Computed values

[DD-r2SCAN] 4H-SiC (space group P63mc), B on Si's site next to Ga on Si's site, in its lowest form at each charge (remark: not checked against measurements): lowest of the three principal elastic dipole components, charge -1, Fermi level pinned to the VBM (positive = lattice dilation) = -7.2 eV, elastic dipole tensor, middle principal component, q = -1, EF at VBM, positive if the defect expands the lattice = -3.0 eV, largest elastic dipole eigenvalue at charge -1, Fermi energy at the valence-band maximum (positive if the lattice expands) = 2.3 eV
[HSE06-D3(BJ)//r2SCAN+rVV10 with a ωB97M-V cluster correction] α-cristobalite SiO2(101) with 4.9 single silanols per nm², reaction O-Ta(NMe2)4* + H2S → O-Ta(NMe2)3(SH)* + HNMe2 (co-reactant's ligand exchange; following O-H* + Ta(NMe2)5 → O-Ta(NMe2)4* + HNMe2; the grafted Ta is bonded to one O of the surface), 1.63 nm² cell (remark: not checked against measurements): ΔE_ads of the pre-reaction complex (negative when bound) = -0.45 eV, final-state energy with the by-product desorbed, referenced to the isolated reactants = -0.53 eV, reaction energy ΔEr before product desorption, referenced to the separated reactants = -1.35 eV, desorption energy of the gas-phase product = 0.82 eV
[ωB97M-V/SMD//B3LYP-D4] aqueous reaction of water with the SiGe model cluster SiH2(GeH3)-GeH3 that breaks the Si–Ge bond, 2 further explicit waters, in pure water, direct path with no adduct (remark: this method missed its lab check; rough, as its top isn't a saddle; ωB97M-V's barriers for Ge and SiGe are far above those from measured etch rates): activation free energy at 25 °C (largest rise from the reactants or any earlier minimum) = 126.7 kJ/mol, log10 k (Eyring, per bond, k in s⁻¹, 25 °C, pure water) = -9.4
[r2SCAN ΔSCF on HSE06 geometries] SiO2 on strained Si0.75Ge0.25(001) lattice-matched in plane to Si, Si atom (bonded to 2 Si at 2.34 to 2.36 Å and 1 Ge at 2.49 Å; 2.1 Å from the defect's centre; 7.8 Å into the Si0.75Ge0.25 from the interface) at a Si vacancy (charge -1; spin moment 1 μB; 8.9 Å into the Si0.75Ge0.25 from the interface) in a stack (remark: atoms' shifts narrowly missed their lab check; one small model of the interface; the alloy is an ordered stand-in; the mean of any spin-split line; the frozen core made Si's shifts 12% too large in test molecules): Si 2p binding energy minus its average over interior sites of the Si0.75Ge0.25 without the defect = -0.63 eV
[DFT (r2SCAN)] wurtzite GaN (space group P63mc), F on N's site next to S on N's site, net spin 0 μB at charge +3 and 1 μB at charge +2, in a metastable form at charge +3 (remark: one charge is never the lowest (negative U); the pair isn't bound at some charges; one vibration describes it poorly; from an extrapolated curve; such barriers missed their lab check, and real ones can be far lower): ΔEb for electron capture, q = +3 (classical, from potential energy curves along the configuration coordinate) = 0.04 eV, ΔEb for e⁻ capture (Marcus), initial charge state +3 = 0.04 eV, activation barrier for capture of a hole at charge +2, Marcus model = 0.00 eV
[hybrid DFT (HSE06)] GaInO4Zn (space group P2/m), F_i-F_i pair, with its cations ordered, net spin 1 μB at charge -1 and 0 μB at charge -2, in a metastable form at charge -2 (remark: one charge is never the lowest (negative U)): mass-weighted lattice relaxation ΔQ between the -1 and -2 charge states = 2.88 amu^½ Å, maximum atomic displacement between charge states -1 and -2 = 0.20 Å
[optB88-vdW//rev-vdW-DF2] B adatom layer on the (100) face of iridium, 1.19 nm² cell (remark: the surface itself rearranges; lies above a mixture of thinner and denser layers in rev-vdW-DF2): mean reaction energy per adsorbate for forming the adlayer from BH3(g) and H2(g), at 13.4 nm⁻² = -1.66 eV
[binary-encounter-Bethe (BEB) theory on Hartree-Fock orbitals with an ωB97M-V threshold] gaseous PtCl2(tmeda), name: dichloro(tetramethylethylenediamine)platinum (remark: not checked against measurements): electron-impact total ionization cross section (TICS) at 8 eV = 0.0373 Å², electron-impact total ionization cross section (TICS) at 10 eV = 0.572 Å², electron-impact total ionization cross section (TICS) at 12 eV = 2.09 Å², electron-impact total ionization cross section (TICS) at 15 eV = 5.16 Å², electron-impact total ionization cross section (TICS) at 20 eV = 11.7 Å², electron-impact total ionization cross section (TICS) at 30 eV = 21.7 Å²
[DFT (r2SCAN)] Ta diffusion along the (21-31) twin boundary in hcp Ru (remark: this method missed its lab check): substitutional Ta energy relative to the most stable Ta site there = 0.00 eV, relative energy of the substitutional Ta–vacancy pair on Ru sites, referenced to the most stable Ta state there = 1.05 eV, Ta interstitial(cy) energy relative to the Ta ground-state configuration there = 1.59 eV
[RPBE//rev-vdW-DF2] elementary step CF* -> C* + F* on the Pt(111) surface: forward barrier Ea,fwd, referenced to the adsorbed reactant = 1.94 eV
[r2SCAN+rVV10] hydroxylated β-Ga2O3(010) at a terminal OH coverage of 5.8 nm⁻² and a bridging OH coverage of 5.8 nm⁻², O atom (in C2F3O2; bonded to C, and to Ga of the surface; one of 2 alike) of the adsorbed product of the step OH* + CF3COOH → O2CCF3* + H2O, coverage 0.73 per nm² (remark: the product may have lower forms): bonded O–C distance = 1.24 Å, d(O–Ga_surf) = 2.17 Å, vertical distance above the highest heavy atom of the adsorbate-free surface = 0.1 Å
[DFT (r2SCAN)] amorphous indium gallium zinc oxide with an atomic ratio of In:Ga:Zn = 5:1:6, O atom (bonded to 3 In at 2.07 to 2.16 Å), defect-free, quenched sample 6 (remark: such values missed their lab check; a learned potential made the glass): ¹⁷O QCC (C_Q) = 2.80 MHz, asymmetry parameter of the nuclear quadrupole interaction = 0.81
[rev-vdW-DF2] Fe2(CO)6(Se2) in the solid state, molecular crystal, space group P-1, 2 formula units per primitive cell (remark: this method missed its lab check on differences between like compounds; probably too high, as the crystal has no thermal expansion or disorder): ΔS_sub(298 K, 1 bar) = 217 J/(mol K)
[HSE06 band edges on the r2SCAN+rVV10 line-up] hexagonal wurtzite Ga0.67Sc0.33N(0001) slab between the Rh-terminated (001) surfaces of two RhAl electrodes shorted together, 8 cation planes thick, ordered alloy with zigzag chains of the rarer cation, CsCl-type RhAl strained to fit the film, abrupt single-domain model (remark: this method missed its lab check): electron barrier height for polarization directed away from the interface = 2.58 eV, Schottky barrier for electrons ΦBn (P toward the contact) = 2.08 eV, hole barrier Φh at the interface with negative bound polarization charge = 1.72 eV, hole barrier height for polarization directed toward the interface = 2.22 eV
[HSE06 on r2SCAN geometries] amorphous indium gallium zinc oxide with an atomic ratio of In:Ga:Zn = 1:4:1, O atom (bonded to 1 In, 1 Ga and 1 Zn at 1.81 to 2.01 Å), defect-free, quenched sample 3 (remark: such values missed their lab check; a learned potential made the glass): ¹⁷O QCC (C_Q) = 5.49 MHz
[hybrid DFT (HSE06)] zinc-blende CdTe, Ta_Cd center, net spin 0 μB at charge +3 and 1 μB at charge +2: transition level ε(3+/2+) measured from the VBM = 0.21 eV, transition level ε(3+/2+) measured down from the CBM = 1.31 eV
[r2SCAN on HSE06 geometries] HfO2 (space group Pca21), Ta on Hf's site, charge -1, spin 1, about C1 symmetry, nucleus: O with 3 Hf at 2.14 to 2.20 Å and 1 Ta at 2.17 Å, 2.17 Å from the atom with the most spin (remark: the electron may be partly the host's own): electric quadrupole interaction constant eQV_zz/h of O-17 = -1.05 MHz, net spin within the atom's Voronoi cell = 0.060 electrons
[hybrid DFT (HSE06)] zinc-blende GaP (space group F-43m), Cr on Ga's site, charge 0, spin 3/2, about C3v symmetry, nucleus: P with 4 Ga at 2.35 to 2.36 Å, 5.9 Å from the atom with the most spin, mean of 3 alike (remark: the isotropic part lacks core polarization): isotropic ³¹P hyperfine coupling constant = 6.37 MHz, ³¹P dipolar HFC A_dip (A∥ = A_iso + 2A_dip) = 0.38 MHz
[DFT (r2SCAN)] excess fluorine atom in a-Ta75Si25, mean over cells, at the highest saddle of the easiest endless path (remark: a learned potential made the glass): shortest F–host distance = 2.11 Å, number of nearest neighbors of F = 3.7
[r2SCAN+rVV10] O3 on wurtzite ZnO(0001) fluorinated with 5.6 nm⁻² bridging F, coverage 0.92 per nm², intact (remark: the gap nearly closes, so it's sensitive to the cell and method; the slab has an unscreened polarization field; a bond of the surface opens): nonlocal correlation contribution to the adsorption energy (dispersion) = -0.21 eV, adsorption ΔZPE = 0.03 eV, highest harmonic ν̃ of the adsorbate = 1035 cm^-1
[DFT (r2SCAN)] (11-20)-oriented NTa surface (space group P-6m2), WC-type structure, 16.1 Å slab, with a stepped cut in a cell of 2.88 × 10.17 Å, on one of the slab's two faces, for the N atom 0.47 Å below the outermost atom (remark: r2SCAN probably overstates the clean faces' magnetism): Bader charge = -1.60 e, nearest N–Ta separation = 2.092 Å, local magnetic moment = 0.00 μB
[DLPNO-CCSD(T)/CBS//B3LYP-D4 plus ωB97M-V/SMD solvation] Zr–N bond scission by HF(aq) in the ZrF3-NH2 cluster model of an oxidized Zr nitride surface, 3 further explicit waters, etchant at 1 mol/L, a path on which the metal first binds the new group (remark: this method missed its lab check; includes the metal's uptake of water; the metal may hold too few waters): ΔGRC relative to isolated reactants (T = 25 °C) = -140.3 kJ/mol, first transition-state free energy with respect to infinitely separated reactants (zirconium–fluorine bond formation and hydrogen transfer, 25 °C) = -97.3 kJ/mol, Gibbs free energy change from the separated reactants to the bond-intact intermediate bearing a new non-water ligand on the metal center at 25 °C = -183.1 kJ/mol, G(TS2) − G(separated reactants) for the Zr–N bond-breaking step at 25 °C = -141.1 kJ/mol, Gibbs free energy of the product complex relative to the separated reactants at 25 °C = -189.4 kJ/mol
[hybrid DFT (HSE06)] tetragonal GeO2, Al_Ge-Al_Ge pair, charge 0, spin 1, about Cs symmetry, nucleus: O with 1 Al at 1.98 Å and 2 Ge at 1.98 to 2.04 Å, 2.86 Å from the atom with the most spin: net p-electron spin within the atom's projector augmented-wave sphere = 0.668 electrons
[r2SCAN with HSE06 band edges + a polaron self-interaction correction] Dy2O3 (space group Ia-3), Na on Dy's site, on the 8a site with 6 O neighbours at a mean 2.28 Å: E_ZPL (electron capture, initial charge -1) = 3.98 eV, Franck–Condon shift for electron capture at charge -1 = 1.10 eV, average phonon energy for electron capture in charge state -1 = 45 meV, lower bound on the Huang–Rhys factor S for electron capture in charge state -1 = 24.3, classical barrier for nonradiative electron capture in the -1 charge state = 1.89 eV, emission FWHM at 300 K for electron capture in charge state -1 = 0.63 eV
[DFT (r2SCAN)] wurtzite AlN (space group P63mc), O_N-Hf_Al pair, charge 0: Al Bader charge (mean of 2 atoms, 2.2 Å from defect centre) = 2.40 e, q_Bader(Al) for one atom 2.4 Å from the defect center = 1.64 e, q_Bader(N) for one atom 2.5 Å from the defect center = -2.24 e, q_Bader(Al) for one atom 2.6 Å from the defect center = 2.42 e, N Bader charge (mean of 2 atoms, 2.9 Å from defect centre) = -2.20 e, N Bader charge (mean of 4 atoms, 3.1 Å from defect centre) = -2.40 e
[binary-encounter-Bethe (BEB) theory on G0W0 levels//ωB97X-D3(BJ)] gaseous WCpH, name: (cyclopentadienyl)hydridotungsten (remark: not checked against measurements): maximum total electron ionization cross section σ_max = 20.0 Å², energy of the electron-impact ionisation cross-section maximum = 65 eV
[optB88-vdW on rev-vdW-DF2 geometries] clean Cu(110) single-crystal surface, ordered monolayer of the carboxylic acid C7H6O2 (R-COOH → RCOO* + ½ H2, R = phenyl), 3.19 molecules per nm², 2 per cell (remark: this kind of calculation missed its lab check; such changes were mostly too negative; noisy by about 0.05 eV; a thicker slab binds a little more weakly): work function shift ΔΦ on coating = -0.53 eV
[DFT (r2SCAN)] interstitial H near the interface of amorphous SiO2 on β-Ga2O3(-201), 5.2 Å into the β-Ga2O3 from interface 1, bonded to 1 O at charge +1, bonded to 1 Ga at charge -1, Fermi level at the VBM of β-Ga2O3, against H2 molecules (remark: one site in one model; its depth differs with its charge; not checked against measurements): formation energy of the +1 charge state = -2.26 eV
[harmonic transition-state theory on optB88-vdW//rev-vdW-DF2] SiH3Cl* → SiH3* + Cl* on Ni/Si-terminated NiSi(111) with 1.3 iPr-amd per nm², 1.54 nm² cell, iPr-amd: N,N'-diisopropylacetamidinate (remark: the same calculation in rev-vdW-DF2 missed its lab check on clean surfaces' barriers; only an estimate, as no saddle converged): base-10 logarithm of the per-site reverse rate constant in s⁻¹ at 300 °C and unit coverages = -0.4, base-10 logarithm of the reaction probability per incident gas molecule at 300 °C, if not blocked by the layer = -2.0
[DFT (r2SCAN)] vacancy on the P site near the interface of Al2O3 and In-terminated InP (001), 2.0 Å into the InP from interface 1, the upper cation-terminated (001) face of InP against Al2O3, at a site bonded to 4 In (remark: one site in one model; includes a wider rearrangement of the stack; not converged with the cell's size; a charge may be bound only by the small cell; the same calculation in HSE06 missed its lab check): effective U for charge state 0 = 0.11 eV, effective U for charge state -1 = 0.55 eV
[hybrid DFT (HSE06)] C_i near the Al2O3/4H-SiC(0001) interface, 2.8 Å into the amorphous Al2O3 from interface 1, the Si face, (0001), of 4H-SiC against Al2O3, bonded to 1 Al + 2 O at charge +2, bonded to 2 Al + 1 H + 1 O at charge -2 (remark: one site in one model; its depth differs with its charge): net magnetic moment (spin only) in charge state +2 = 0.00 μB, shortest bond distance from the C atom, to a neighbouring O, charge state +2 = 1.277 Å, Q(C) from IAO analysis, charge state +2 = 0.30 e
[rev-vdW-DF2] (CH3)2NNH2* → CH3N(CH2)NH2* + H* on Rh(111) already carrying 3.0 × 10¹⁴ PF3/cm², 1.01 nm² cell (remark: this method missed its lab check on clean surfaces' barriers; the barrier may be too high, as the path starts above the reactants' lowest state; the layer rearranges into a higher form than its reference, and a lower one may exist): forward barrier Ea,fwd, referenced to the adsorbed reactant = 1.10 eV, change in transition-state energy from the clean surface, with both energies relative to the gas = 0.09 eV